PET-MAD-S 1.6 (machine-learned potential) gives orthorhombic Pb3 Se2 Sn1 Te2 in Pmmm (remark: without LO-TO splitting) a highest zone-center phonon frequency of 115 cm⁻¹.
PET-OMAD-S (machine-learned potential) gives orthorhombic C1 Hf1 N1 Ta1 in Pmm2 a volume of 11.5 Å³ per atom.